Simulation summary

## fluorinated m-HfO2(-111) (18.3 F nm⁻²) after 4.6 nm⁻² O → 2 F exchanges, one impact of a neutral 50 eV Ar atom, along the normal, aimed 0.1 Å from the highest Hf atom, closest distance of the line 1.35 Å to F 1.2 Å above the top and 1.67 Å to F 1.0 Å above the top, with the slab at 0 K, depths taken from the host's highest atom, positive beneath, negative above
r2SCAN molecular dynamics results
remark: one trajectory, not a mean
projectile depth at 28.7 fs: -1.56 Å
projectile depth at 36 fs: -2.17 Å
projectile depth at 43.1 fs: -2.77 Å
projectile depth at 50.1 fs: -3.37 Å